Calculated properties

SCAN+rVV10 run on Au6GeBi2(0001) surface (P-3m1), 5.8 Å slab (remark: doubtful: it includes the strain energy of another functional's geometry) finished: surface energy = 0.8 J m⁻²
SCAN+rVV10 run on Mg2Cd3S3Te2 (R3m), (11-20) surface, 4.3 Å film (remark: doubtful: it includes the strain energy of another functional's geometry) finished: surface energy = 0.4 J m⁻²
GGA-PBEsol run on PtSrBa(110) surface (F-43m), 5.3 Å slab finished: surface energy = 0.5 J m⁻²
HSE12s run on AlTi4SiN2(11-20) surface (P-6m2), 7.4 Å slab (remark: doubtful: it includes the strain energy of another functional's geometry) finished: surface energy = 2.3 J m⁻²
r²SCAN run on HgCd5Te6(100) surface (C2), 20.7 Å slab finished: surface energy = 0.3 J m⁻²
vdW-DF2 run on AlIrF6(10-10) surface (R-3), 4.3 Å slab (remark: doubtful: it includes the strain energy of another functional's geometry) finished: surface energy = 0.8 J m⁻²
PET-OMat-S (machine-learned potential) run on NiCo2Fe4Mn3(110) surface (Pmmm), 8.0 Å slab finished: surface energy = 2.1 J m⁻²
HISS run on Ru6ZrSc5(001) surface (Immm), 13.5 Å slab (remark: doubtful: it includes the strain energy of another functional's geometry) finished: surface energy = 2.1 J m⁻²